DFT results

r2SCAN+rVV10 shifted to the HSE06 gap predicts that MgSiF6·6H2O (space group P21/c) has an optical absorption edge at 1 μm⁻¹ (direct transitions only) of 8.11 eV, a calculated onset energy in excess of the band gap E_g of 0.16 eV, an optical absorption edge at 10 μm⁻¹ (direct transitions only) of 10.02 eV, a direct absorption coefficient at 589 nm of 0.00 per μm and an ideal solar cell efficiency for a 0.5 μm thick absorber with direct absorption only of 0.0 %.

r2SCAN shifted to the HSE06 gap gives SrInF5 (space group C2/c) an optical absorption edge at 1 μm⁻¹ (direct transitions only) of 6.96 eV, a calculated onset energy in excess of the band gap E_g of 0.11 eV, an optical absorption edge at 10 μm⁻¹ (direct transitions only) of 7.57 eV, a direct absorption coefficient at 589 nm of 0.00 per μm and an ideal solar cell efficiency for a 0.5 μm thick absorber with direct absorption only of 0.0 %.

r2SCAN shifted to the HSE06 gap gives Cs2Co3S4 (space group Ibam) an optical absorption edge at 1 μm⁻¹ (direct transitions only) of 2.96 eV, a calculated onset energy in excess of the band gap E_g of 0.36 eV, an optical absorption edge at 10 μm⁻¹ (direct transitions only) of 3.10 eV, a direct absorption coefficient at 589 nm of 0.00 per μm and an ideal solar cell efficiency for a 0.5 μm thick absorber with direct absorption only of 4.3 %.

r2SCAN shifted to the HSE06 gap gives RaSc2F8 (space group C2/m) an optical absorption edge at 1 μm⁻¹ (direct transitions only) of 8.15 eV, a calculated onset energy in excess of the band gap E_g of 0.21 eV, an optical absorption edge at 10 μm⁻¹ (direct transitions only) of 8.85 eV, a direct absorption coefficient at 589 nm of 0.00 per μm and an ideal solar cell efficiency for a 0.5 μm thick absorber with direct absorption only of 0.0 %.

r2SCAN shifted to the HSE06 gap gives Ge2ON2 (space group Cc) an optical absorption edge at 1 μm⁻¹ (direct transitions only) of 4.48 eV, a calculated onset energy in excess of the band gap E_g of 0.40 eV, an optical absorption edge at 10 μm⁻¹ (direct transitions only) of 5.35 eV, a direct absorption coefficient at 589 nm of 0.00 per μm and an ideal solar cell efficiency for a 0.5 μm thick absorber with direct absorption only of 0.0 %.

r2SCAN+rVV10 shifted to the HSE06 gap gives C8H8N2O (space group P-1) an optical absorption edge at 1 μm⁻¹ (direct transitions only) of 3.67 eV, a calculated onset energy in excess of the band gap E_g of 0.24 eV, an optical absorption edge at 10 μm⁻¹ (direct transitions only) of 3.81 eV, a direct absorption coefficient at 589 nm of 0.00 per μm and an ideal solar cell efficiency for a 0.5 μm thick absorber with direct absorption only of 0.6 %.

r2SCAN shifted to the HSE06 gap predicts that CdPa2O6 (space group Immm) has an optical absorption edge at 1 μm⁻¹ (direct transitions only) of 4.58 eV, a calculated onset energy in excess of the band gap E_g of 0.33 eV, an optical absorption edge at 10 μm⁻¹ (direct transitions only) of 4.84 eV, a direct absorption coefficient at 589 nm of 0.00 per μm and an ideal solar cell efficiency for a 0.5 μm thick absorber with direct absorption only of 0.0 %.

r2SCAN shifted to the HSE06 gap predicts that CaSe2O6 (space group P21/c) has an optical absorption edge at 1 μm⁻¹ (direct transitions only) of 5.27 eV, a calculated onset energy in excess of the band gap E_g of 0.21 eV, an optical absorption edge at 10 μm⁻¹ (direct transitions only) of 5.35 eV, a direct absorption coefficient at 589 nm of 0.00 per μm and an ideal solar cell efficiency for a 0.5 μm thick absorber with direct absorption only of 0.0 %.

r2SCAN shifted to the HSE06 gap predicts that Li4CdGe2S7 (space group Cc) has an optical absorption edge at 1 μm⁻¹ (direct transitions only) of 3.77 eV, a calculated onset energy in excess of the band gap E_g of 0.04 eV, an optical absorption edge at 10 μm⁻¹ (direct transitions only) of 4.08 eV, a direct absorption coefficient at 589 nm of 0.00 per μm and an ideal solar cell efficiency for a 0.5 μm thick absorber with direct absorption only of 0.3 %.

r2SCAN shifted to the HSE06 gap predicts that Ba5Ag2F12 (space group C2/m) has an optical absorption edge at 1 μm⁻¹ (direct transitions only) of 5.16 eV, a calculated onset energy in excess of the band gap E_g of 0.54 eV, an optical absorption edge at 10 μm⁻¹ (direct transitions only) of 7.23 eV, a direct absorption coefficient at 589 nm of 0.00 per μm and an ideal solar cell efficiency for a 0.5 μm thick absorber with direct absorption only of 0.0 %.

r2SCAN+U shifted to the HSE06 gap predicts that Na2AgCeBr6 (space group C2) has an optical absorption edge at 1 μm⁻¹ (direct transitions only) of 5.35 eV, a calculated onset energy in excess of the band gap E_g of 0.78 eV, an optical absorption edge at 10 μm⁻¹ (direct transitions only) of 6.26 eV, a direct absorption coefficient at 589 nm of 0.00 per μm and an ideal solar cell efficiency for a 0.5 μm thick absorber with direct absorption only of 0.0 %.

r2SCAN+rVV10 shifted to the HSE06 gap gives CsScSnI6 (space group P312) an optical absorption edge at 1 μm⁻¹ (direct transitions only) of 3.00 eV, a calculated onset energy in excess of the band gap E_g of 0.01 eV, an optical absorption edge at 10 μm⁻¹ (direct transitions only) of 3.00 eV, a direct absorption coefficient at 589 nm of 0.00 per μm and an ideal solar cell efficiency for a 0.5 μm thick absorber with direct absorption only of 2.9 %.

r2SCAN+rVV10 shifted to the HSE06 gap gives C5H6LiN3O3 (space group P21/c) an optical absorption edge at 1 μm⁻¹ (direct transitions only) of 3.74 eV, a calculated onset energy in excess of the band gap E_g of 0.13 eV, an optical absorption edge at 10 μm⁻¹ (direct transitions only) of 3.74 eV, a direct absorption coefficient at 589 nm of 0.00 per μm and an ideal solar cell efficiency for a 0.5 μm thick absorber with direct absorption only of 0.4 %.

r2SCAN shifted to the HSE06 gap predicts that CuPO3F (space group P-1) has an optical absorption edge at 1 μm⁻¹ (direct transitions only) of 3.95 eV, a calculated onset energy in excess of the band gap E_g of 0.02 eV, an optical absorption edge at 10 μm⁻¹ (direct transitions only) of 4.44 eV, a direct absorption coefficient at 589 nm of 0.00 per μm and an ideal solar cell efficiency for a 0.5 μm thick absorber with direct absorption only of 0.0 %.

r2SCAN+rVV10 shifted to the HSE06 gap predicts that PbGe2Br6 (space group C2/m) has an optical absorption edge at 1 μm⁻¹ (direct transitions only) of 3.25 eV, a calculated onset energy in excess of the band gap E_g of 0.26 eV, an optical absorption edge at 10 μm⁻¹ (direct transitions only) of 3.84 eV, a direct absorption coefficient at 589 nm of 0.00 per μm and an ideal solar cell efficiency for a 0.5 μm thick absorber with direct absorption only of 2.7 %.

r2SCAN+U shifted to the HSE06 gap gives Li3MnSiO4(CO3) (space group P21/m) an optical absorption edge at 1 μm⁻¹ (direct transitions only) of 3.57 eV, a calculated onset energy in excess of the band gap E_g of 0.04 eV, an optical absorption edge at 10 μm⁻¹ (direct transitions only) of 4.69 eV, a direct absorption coefficient at 589 nm of 0.00 per μm and an ideal solar cell efficiency for a 0.5 μm thick absorber with direct absorption only of 0.6 %.

r2SCAN shifted to the HSE06 gap predicts that Li2GdHoF8 (space group I-4) (remark: 4f levels left out) has an optical absorption edge at 1 μm⁻¹ (direct transitions only) of 10.15 eV, a calculated onset energy in excess of the band gap E_g of 0.05 eV, an optical absorption edge at 10 μm⁻¹ (direct transitions only) of 11.70 eV, a direct absorption coefficient at 589 nm of 0.00 per μm and an ideal solar cell efficiency for a 0.5 μm thick absorber with direct absorption only of 0.0 %.

r2SCAN+rVV10 shifted to the HSE06 gap predicts that Na2CeAcSe4 (space group P2/m) has an optical absorption edge at 1 μm⁻¹ (direct transitions only) of 3.60 eV, a calculated onset energy in excess of the band gap E_g of 0.66 eV, an optical absorption edge at 10 μm⁻¹ (direct transitions only) of 4.97 eV, a direct absorption coefficient at 589 nm of 0.00 per μm and an ideal solar cell efficiency for a 0.5 μm thick absorber with direct absorption only of 1.9 %.

r2SCAN shifted to the HSE06 gap predicts that orthorhombic LaTaO4 has an optical absorption edge at 1 μm⁻¹ (direct transitions only) of 5.27 eV, a calculated onset energy in excess of the band gap E_g of 0.33 eV, an optical absorption edge at 10 μm⁻¹ (direct transitions only) of 5.57 eV, a direct absorption coefficient at 589 nm of 0.00 per μm and an ideal solar cell efficiency for a 0.5 μm thick absorber with direct absorption only of 0.0 %.

r2SCAN+U shifted to the HSE06 gap gives KVO2Cl (space group P21/m) an optical absorption edge at 1 μm⁻¹ (direct transitions only) of 3.65 eV, a calculated onset energy in excess of the band gap E_g of 0.13 eV, an optical absorption edge at 10 μm⁻¹ (direct transitions only) of 4.03 eV, a direct absorption coefficient at 589 nm of 0.00 per μm and an ideal solar cell efficiency for a 0.5 μm thick absorber with direct absorption only of 0.6 %.

r2SCAN+rVV10 shifted to the HSE06 gap predicts that Pr(HSeO3)(SeO3) (space group Pca21) (remark: 4f levels left out) has an optical absorption edge at 1 μm⁻¹ (direct transitions only) of 5.42 eV, a calculated onset energy in excess of the band gap E_g of 0.25 eV, an optical absorption edge at 10 μm⁻¹ (direct transitions only) of 5.82 eV, a direct absorption coefficient at 589 nm of 0.00 per μm and an ideal solar cell efficiency for a 0.5 μm thick absorber with direct absorption only of 0.0 %.

r2SCAN+rVV10 shifted to the HSE06 gap predicts that C9H10ClCuNO3P (space group P-1) has an optical absorption edge at 1 μm⁻¹ (direct transitions only) of 3.57 eV, a calculated onset energy in excess of the band gap E_g of 0.14 eV, an optical absorption edge at 10 μm⁻¹ (direct transitions only) of 3.74 eV, a direct absorption coefficient at 589 nm of 0.00 per μm and an ideal solar cell efficiency for a 0.5 μm thick absorber with direct absorption only of 1.0 %.

r2SCAN+rVV10 shifted to the HSE06 gap predicts that PtO2 (space group Cmce) has an optical absorption edge at 1 μm⁻¹ (direct transitions only) of 3.65 eV, a calculated onset energy in excess of the band gap E_g of 0.55 eV, an optical absorption edge at 10 μm⁻¹ (direct transitions only) of 3.85 eV, a direct absorption coefficient at 589 nm of 0.00 per μm and an ideal solar cell efficiency for a 0.5 μm thick absorber with direct absorption only of 0.8 %.

r2SCAN shifted to the HSE06 gap gives Sr2SnO4 (space group Pbam) an optical absorption edge at 1 μm⁻¹ (direct transitions only) of 4.27 eV, a calculated onset energy in excess of the band gap E_g of 0.13 eV, an optical absorption edge at 10 μm⁻¹ (direct transitions only) of 5.22 eV, a direct absorption coefficient at 589 nm of 0.00 per μm and an ideal solar cell efficiency for a 0.5 μm thick absorber with direct absorption only of 0.0 %.

r2SCAN shifted to the HSE06 gap predicts that KPH2S4 (space group I222) has an optical absorption edge at 1 μm⁻¹ (direct transitions only) of 3.92 eV, a calculated onset energy in excess of the band gap E_g of 0.40 eV, an optical absorption edge at 10 μm⁻¹ (direct transitions only) of 4.49 eV, a direct absorption coefficient at 589 nm of 0.00 per μm and an ideal solar cell efficiency for a 0.5 μm thick absorber with direct absorption only of 0.1 %.

r2SCAN shifted to the HSE06 gap gives KLiSO4 (space group Pna21) an optical absorption edge at 1 μm⁻¹ (direct transitions only) of 8.50 eV, a calculated onset energy in excess of the band gap E_g of 1.14 eV, an optical absorption edge at 10 μm⁻¹ (direct transitions only) of 9.41 eV, a direct absorption coefficient at 589 nm of 0.00 per μm and an ideal solar cell efficiency for a 0.5 μm thick absorber with direct absorption only of 0.0 %.

r2SCAN+rVV10 shifted to the HSE06 gap gives Li2TiCl6 (space group R-3) an optical absorption edge at 1 μm⁻¹ (direct transitions only) of 3.44 eV, a calculated onset energy in excess of the band gap E_g of 0.03 eV, an optical absorption edge at 10 μm⁻¹ (direct transitions only) of 3.63 eV, a direct absorption coefficient at 589 nm of 0.00 per μm and an ideal solar cell efficiency for a 0.5 μm thick absorber with direct absorption only of 1.5 %.

r2SCAN shifted to the HSE06 gap gives K3LuSi3O9 (space group Pmn21) an optical absorption edge at 1 μm⁻¹ (direct transitions only) of 5.74 eV, a calculated onset energy in excess of the band gap E_g of 0.21 eV, an optical absorption edge at 10 μm⁻¹ (direct transitions only) of 7.84 eV, a direct absorption coefficient at 589 nm of 0.00 per μm and an ideal solar cell efficiency for a 0.5 μm thick absorber with direct absorption only of 0.0 %.

r2SCAN shifted to the HSE06 gap predicts that NaLaSiS4 (space group P21) has an optical absorption edge at 1 μm⁻¹ (direct transitions only) of 3.82 eV, a calculated onset energy in excess of the band gap E_g of 0.10 eV, an optical absorption edge at 10 μm⁻¹ (direct transitions only) of 4.29 eV, a direct absorption coefficient at 589 nm of 0.00 per μm and an ideal solar cell efficiency for a 0.5 μm thick absorber with direct absorption only of 0.2 %.

r2SCAN+rVV10 shifted to the HSE06 gap predicts that SrZnCl4 (space group I41/a) has an optical absorption edge at 1 μm⁻¹ (direct transitions only) of 6.09 eV, a calculated onset energy in excess of the band gap E_g of 0.03 eV, an optical absorption edge at 10 μm⁻¹ (direct transitions only) of 6.58 eV, a direct absorption coefficient at 589 nm of 0.00 per μm and an ideal solar cell efficiency for a 0.5 μm thick absorber with direct absorption only of 0.0 %.

r2SCAN+U+rVV10 shifted to the HSE06 gap gives CsMnBr3 (space group R-3m) an optical absorption edge at 1 μm⁻¹ (direct transitions only) of 4.71 eV, a calculated onset energy in excess of the band gap E_g of 0.08 eV, an optical absorption edge at 10 μm⁻¹ (direct transitions only) of 5.12 eV, a direct absorption coefficient at 589 nm of 0.00 per μm and an ideal solar cell efficiency for a 0.5 μm thick absorber with direct absorption only of 0.0 %.

r2SCAN+rVV10 shifted to the HSE06 gap gives C6H16Cl2N2O3 (space group P21) an optical absorption edge at 1 μm⁻¹ (direct transitions only) of 7.13 eV, a calculated onset energy in excess of the band gap E_g of 0.23 eV, an optical absorption edge at 10 μm⁻¹ (direct transitions only) of 7.56 eV, a direct absorption coefficient at 589 nm of 0.00 per μm and an ideal solar cell efficiency for a 0.5 μm thick absorber with direct absorption only of 0.0 %.